Calculated properties

4H-SiC, germanium-on-carbon substitution (Ge_C), 4H, hexagonal carbon site, neutral charge state
functional: DFT (r2SCAN)
on-site IFC of Ge (softest axis): 27.2 eV/Å²
middle eigenvalue of the on-site force-constant matrix of Ge: 28.1 eV/Å²
maximum principal value of the onsite force-constant tensor Φ_ii of the germanium atom: 28.1 eV/Å²

O_i defect in a TiN(111)/a-HfO₂/TiN(111) capacitor stack with an added O areal density of 5.2 nm⁻², in the electrode, 2.5 Å from interface 1, 8.6×10¹³ cm⁻²
functional: DFT (PBEsol)
remark: one site in one model; only metastable here; includes a wider rearrangement of the stack; the oxide holds a little charge at the Fermi level; only its sign was checked against measurements
ΔΦ_B,n (> 0 when the effective work function increases): -0.04 eV

clean InN(0001)-2×2 with In adatoms, reaction SiH4(g) → SiH3* + H* (dissociative adsorption; SiH3 goes to the In adatom and H to the In rest atom) at an adatom and the nearest rest atom (bare In and bare In), 1.30 nm² cell
functional: RPBE//r2SCAN+rVV10
remark: not checked against measurements; its electronic state is in doubt; other bonds change too
reaction energy relative to the separated reactants: -0.05 eV

Rh(CH₂CHCHCH₂)* + O* -> Rh* + CH₂CHCHCH₂O* on rhodium(111)
functional: rev-vdW-DF2
remark: the saddle is only one stage's, and another may be higher; DFT didn't follow the whole path
breaking Rh-C bond distance at the TS: 2.15 Å
r(C···O) of the newly forming bond in the transition structure: 1.95 Å
magnitude of the imaginary vibrational wavenumber at the saddle point, slab kept rigid: 418 cm-1
Bader charge on the adsorbate in the transition state (net): -0.65 e
zero-point energy correction to the forward activation energy: -0.07 eV

the gas-phase reaction GeMe3(OMe) → GeHMe3 + HCHO
functional: PBE0-D3(BJ)
remark: not checked against measurements
ΔH‡ (298 K), one step: 256.9 kJ mol⁻¹
entropy change from reactants to transition state at 298 K and 1 bar, one step: -9 J/(mol K)

gas-phase reaction Ti(CH3)2Cp2 → Ti(CH2)Cp2 + CH4
functional: ωB97M-V//PBE0-D3(BJ)
remark: this method missed its lab check on main-group barriers; unsure, as CCSD(T) disagrees
enthalpy of activation at 298 K for a single step: 140.8 kJ mol⁻¹

W on S's site in free-standing monolayer 2H-MoS2
functional: hybrid DFT (HSE06)
remark: not checked against measurements
neutral defect formation energy referenced to bcc W and α-S: 6.44 eV

gas-phase dissociative ionization e⁻ + Si(OEt)2 → Si(OEt)⁺ + OEt + 2 e⁻
functional: PBE0-D3(BJ)//ωB97X-D3(BJ)
remark: not checked against measurements; a structure keeps a stray imaginary mode
0 K thermochemical limit for the reaction: 10.72 eV

octafluorocyclobutane adsorbed on bare MgO(100), coverage 0.71 per nm², intact
functional: r2SCAN+rVV10
surface distortion energy: 0.00 eV
ΔE_def of the adsorbate: 0.02 eV
interaction energy between the distorted adsorbate and distorted surface: -0.59 eV
dispersion component of the adsorption energy from the nonlocal correlation functional: -0.31 eV

amorphous SiO₂ bearing 4.1 silicon-bound CH₃ groups per square nanometer, C atom (in a molecule with no bond to the surface; bonded to 3 H and C; one of 3 alike) of intact adsorbed GaEt3, coverage 0.69 × 10¹⁴ cm⁻²
functional: PBEsol ΔSCF on r2SCAN+rVV10 geometries
remark: not checked against measurements; one small patch, and a learned potential made the glass
C 1s binding energy shift relative to C bonded to 3 H and C in gas-phase GaEt3: -1.22 eV

Mo(110), with half a layer of O in threefold hollows (2×1), C atom (bonded to 2 H, C and S) of intact adsorbed BuSH, coverage 0.89 per nm²
functional: r2SCAN ΔSCF on r2SCAN+rVV10 geometries
remark: not checked against measurements; at best metastable, as a reacted form is lower
core-level C 1s binding-energy shift (relative to C bonded to 2 H, C and S in gaseous BuSH, after adding the adsorbate-free surface's work function): -0.91 eV
initial-state part of the C 1s shift (relative to C bonded to 2 H, C and S in gaseous BuSH, after adding the adsorbate-free surface's work function): 1.40 eV
final-state (screening) part of the C 1s shift (relative to C bonded to 2 H, C and S in gaseous BuSH, after adding the adsorbate-free surface's work function): -2.31 eV

amorphous ternary oxide containing gallium and zinc in a mole ratio of 5 to 1, Ga atom (neighbours O at 1.91, 1.92, 2.00 and 2.02 Å; nearest metal Ga at 2.87 Å; 1.79 Å from the defect) with the most spin in its sphere at an O vacancy (charge +1; the missing O was bonded to 2 Ga and 1 Zn; nearest metals Ga at 1.8 Å, Ga at 2.1 Å, Zn at 2.4 Å, Ga at 2.8 Å and Ga at 3.2 Å)
functional: DFT (r2SCAN)
remark: not checked against measurements; a learned potential made the glass; this method's Ga and In couplings were 30 to 70% too small in two measured radicals; the isotropic part lacks core polarization; this form is never the stable one in HSE06
Ga-69 isotropic HFCC: 2477 MHz
principal ⁶⁹Ga hyperfine coupling constant of smallest magnitude: 2433 MHz
principal ⁶⁹Ga HFCC (middle in magnitude): 2435 MHz
principal ⁶⁹Ga hyperfine coupling constant of largest magnitude: 2563 MHz

amorphous InGaZnO4 of low density (4.75 g/cm³), O atom (bonded to 1 In, 1 Ga and 1 Zn; 3.42 Å from the defect) at an O vacancy holding one H (charge +1; as H on metal; the missing O was bonded to 2 In, 1 Ga and 1 Zn; nearest metals Ga at 2.0 Å, In at 2.0 Å, In at 2.5 Å, Zn at 2.8 Å and Zn at 3.5 Å)
functional: DFT (r2SCAN)
remark: not checked against measurements; a learned potential made the glass; without the cell's charged background, about 0.2 eV higher per unit of positive charge; with the core hole its sign may differ
initial-state O 1s core-level binding energy shift relative to the O average in the defect-free film: -0.24 eV
initial-state contribution to the O 1s binding energy shift, referenced to the same atom with no defect present: 0.12 eV

ring scission on Ru(0001) (*cyclo[SiSiSi] → *SiSiSi)
functional: r2SCAN+rVV10//rev-vdW-DF2
remark: not checked against measurements; an adsorbate's atoms are at most weakly bonded to each other
reaction energy relative to isolated adsorbed species, without coadsorbate interactions: 0.26 eV

CCN on Si-terminated C54-TiSi₂(111)
functional: r2SCAN+rVV10//rev-vdW-DF2
remark: the same calculation in rev-vdW-DF2 missed its lab check; the surface itself rearranges
energy of formation from CH₄(g), NH₃(g) and H₂(g): 4.00 eV

Nb2Al (P42/mnm)
functional: rev-vdW-DF2
maximum phonon frequency without LO-TO splitting: 385 cm-1
ZPE: 0.038 eV per atom
molar vibrational entropy at 298 K (per mole of formula units): 85.6 J/(mol K)